Simulation summary

According to HISS, interstitial hydrogen in amorphous InGaZnO<sub>4</sub> quenched at 3 K/ps (168-atom supercell, sample 3) (remark: a learned potential made the glass; not checked against measurements) has a position of the (+1/-1) defect level below the bottom of the conduction band (energetically most favourable site for each charge, hydride centres only at -1) of -0.51 eV and a (+1/-1) charge transition level below the conduction band minimum, between the most stable site of each charge state of -0.19 eV. According to HISS, O_i in a-In-Ga-Zn-O (In:Ga:Zn = 5:1:6) (at a site where it rests at charge 0 as a peroxide ion, with O bonded to Ga at 1.88 Å, In at 2.37 Å, and O bonded to Zn at 2.01 Å, Zn at 2.12 Å, In at 2.36 Å) (remark: a learned potential made the glass; not checked against measurements, and a related check on crystals missed; a single hole may be bound too weakly; one site in one model; includes a lasting rearrangement of the glass) has a (0/−1) defect level below the bottom of the conduction band of 1.51 eV, a (−1/−2) defect level below the bottom of the conduction band of 1.22 eV, a (0/−1) defect level above the top of the valence band of 1.53 eV and a (−1/−2) defect level above the top of the valence band of 1.82 eV. At the HSE06 (relaxed in HSE06) level, N_O in amorphous In-Ga-Zn-O (In:Ga:Zn = 3:1:2) (O site with bonds of 1.88 Å to Ga, 1.98 Å to Zn, and 2.11 and 2.27 Å to In before substitution) (remark: a learned potential made the glass; not checked against measurements, and a related check on crystals missed; the RPA puts such levels lower in energy; one site in one model; may include the glass's own relaxation) shows a (+1/−1) defect level below the bottom of the conduction band of 0.95 eV. According to HSE06 hybrid DFT, interstitial O in amorphous In-Ga oxide (In:Ga = 2:1) (mean over sites) (remark: a learned potential made the glass; not checked against measurements, and a related check on crystals missed; the RPA puts such levels lower in energy) has a (0/−2) defect level below the bottom of the conduction band of 0.77 eV. At the r2SCAN meta-GGA level, F_O in amorphous In-Ga-Zn-O (In:Ga:Zn = 1:2:1) (O site, first coordination shell in the undefected structure: 2 Ga (1.82, 1.90 Å) + 1 In (2.20 Å)) (remark: a learned potential made the glass; not checked against measurements; one site in one model; the ion has left its site, so it's more like an interstitial near a neutral vacancy) shows a (+1/−1) defect level below the bottom of the conduction band of -0.84 eV. At the rev-vdW-DF2 level, Y on N's site in free-standing monolayer h-BN (remark: the conduction band edge is a weakly bound state; such values missed their lab check) shows a (+2/+1) defect level below the bottom of the conduction band of 5.50 eV. According to DD-PBE0, F_O in amorphous In-Ga-Zn-O (In:Ga:Zn = 4:2:3) (O site, original bond lengths 2.08 Å (Zn) and 2.11, 2.18, 2.21 Å (In)) (remark: a learned potential made the glass; not checked against measurements; one site in one model) has a (+1/−1) defect level below the bottom of the conduction band of -0.60 eV. According to DD-PBE0, F on O's site in amorphous In-Zn oxide (In:Zn = 1:3) (at an O site originally bonded to Zn at 1.95 Å, Zn at 2.00 Å, Zn at 2.03 Å, In at 2.05 Å) (remark: a learned potential made the glass; not checked against measurements; one site in one model; includes a lasting rearrangement of the glass) has a (+1/−1) defect level below the bottom of the conduction band of -1.11 eV.